| formula | system | theory | energy of mixing from HfSeS and HfTeS as such sheets [meV/atom] |
|---|---|---|---|
| Hf2TeSeS2 | sheet | PBEsol | 0.997 |